Simulation summary

Formula  System  Functional  Remark  Result
α-cristobalite SiO2(101) with 4.9 single silanols per nm²  etch step (*O)2TiF2 + H2O(g) → (*O)TiF2(OH) + *OH (H2O breaking the Ti-O back bond; once the site has reacted with 1 HF; Ti in place of the reacting Si atom; the site also has a dative bond to *OH), 1.63 nm² cell  r2SCAN+rVV10  this method missed its lab check on barriers  Ea (from the adsorbed state) 0.94 eV; energy of the transition state with respect to the infinitely separated reactants 0.16 eV; Ea,rev 0.18 eV
Cl/Si(001)-(2×1), Cl-covered everywhere but the reaction site  reaction Si2H6(g) → SiH3* + SiH3* (dissociative adsorption) at the two atoms of one dimer (bare Si and bare Si), 2.36 nm² cell  r2SCAN+rVV10  this method missed its lab check on barriers  Ea from the adsorbed state 0.47 eV; ETS − E(separated reactants) -0.19 eV; Ea,rev 2.49 eV; overall kinetic barrier (largest cumulative energy climb between any state and a later one) 0.47 eV
otherwise Cl-passivated Si(001)-2×1 surface with rebonded SB steps  reaction Br* + H* → HBr(g) (recombinative desorption) at two neighbouring rebonded atoms at a step's foot (Si-Br and Ge-H), 4.73 nm² cell  r2SCAN+rVV10  this method missed its lab check on barriers; the saddle may be that of another motion  activation energy 2.37 eV; Eb,rev referenced to the adsorbed products 0.07 eV; ΔE‡_overall, largest rise from any state to a subsequent one, desorption step included 2.89 eV
NH₂/NH-terminated amorphous Si₃N₄ (4.3 NH₂/nm², 4.3 NH/nm²)  reaction B2H6 → B2H6* (in which its B-H bond parts), 1.16 nm² cell  ωB97M-V//r2SCAN+rVV10  r2SCAN+rVV10 missed its lab check on barriers; its edge-sharing tetrahedra may be unusually reactive; one patch of a glass that a learned potential made; the slab has a lower form  activation barrier relative to the adsorbed state 0.16 eV; energy of the transition state with respect to the separated reactants -0.27 eV
glassy HfSiO₄  reaction Hf-O + H2O → Hf-OH + H-O of one molecule with one Hf-O bond, at one 2.07 Å bond picked as typical, with the attacked Hf bonded to 6 O, and the leaving O to 3 Hf at angles of 98° and 138° to the bond  r2SCAN+rVV10  barely checked against measurements; a learned potential made the glass; other bonds change too; probably about 0.2 eV too low, to judge by coupled cluster on molecules; the search is unsure in glasses with a metal; includes the molecule's move from another atom, where it may react more easily; the attacked bond doesn't fully break  barrier to reaction from the molecule's energetically most favourable state beside the bond 1.42 eV
H-covered 2×2 InP(001) surface  reaction CH3(g) + H* → CH4(g) (abstraction by a radical) at a surface P atom, one H on each dimer, 1.39 nm² cell  RPBE//r2SCAN+rVV10  r2SCAN+rVV10 missed its lab check on barriers  Ea from the adsorbed state -0.01 eV; ETS − E(separated reactants) 0.02 eV; Eb,rev referenced to the adsorbed products 1.37 eV; ΔE‡_overall, largest rise from any state to a subsequent one, desorption step included 0.02 eV
otherwise H-covered germanium(001)-2×1, strained by −3.0% in-plane  reaction Cl* + H* → HCl(g) (recombinative desorption) at the two atoms of one dimer (Ge-Cl and Ge-H), 2.41 nm² cell  rev-vdW-DF2//r2SCAN+rVV10  r2SCAN+rVV10 missed its lab check on barriers  activation energy 1.48 eV; Eb,rev referenced to the adsorbed products 0.05 eV; ΔE‡_overall, largest rise from any state to a subsequent one, desorption step included 1.67 eV
amorphous HfO2 with 6.7 OH per nm²  reaction O-H* + SiMe2(NMe2)2 → O-SiMe2(NMe2)* + HNMe2 (SiMe2(NMe2)2 = bis(dimethylamino)dimethylsilane), 1.19 nm² cell  r2SCAN+rVV10  this method missed its lab check on barriers; one patch of a glass that a learned potential made  activation barrier relative to the adsorbed state 0.66 eV; energy of the transition state with respect to the separated reactants -0.57 eV
hydroxylated α-Al₂O₃ substrate, (0001) face, bridging OH site density 15.3 nm⁻²  reaction O-H* + SiH4 → O-SiH3* + H2 (first ligand exchange), 1.37 nm² cell  HSE06-D3(BJ)//r2SCAN+rVV10  r2SCAN+rVV10 missed its lab check on barriers  Ea from the adsorbed state 1.59 eV; ETS − E(separated reactants) 1.22 eV; Eb,rev referenced to the adsorbed products 0.59 eV; ΔE‡_overall, largest rise from any state to a subsequent one, desorption step included 1.59 eV
α-AlF3(01-12) with one added AlF3 unit  ligand transfer F* + AlCl(CH3)2 → CH3* + AlFCl(CH3), which hands CH3 to the added Al atom (originally bonded to 5 F), 1.92 nm² cell  HSE06-D3(BJ)//r2SCAN+rVV10  r2SCAN+rVV10 missed its lab check on barriers; a higher saddle may lie on the way; the barrier may be largely the molecule's release from another site  Ea from the adsorbed state 1.91 eV; ETS − E_separated reactants -0.28 eV; reverse barrier height referenced to the adsorbed products 0.19 eV; max_(i<j) (Ej − Ei) along the reaction path, including desorption 2.02 eV